one-shot HSE06 on r2SCAN+rVV10 orbitals and geometries gives a free-standing (100) film of 6 cation layers cut from polar orthorhombic (Pca21) ZrO2 (polar axis c, 1×2 cell, bare, doped with 1 Zn for Zr and 1 O vacancy per 51 Å² cell, dopants in the second cation layer) (remark: not checked against measurements) a solution energy (taking up wurtzite ZnO and giving off monoclinic ZrO2) of 0.854 eV per Zn.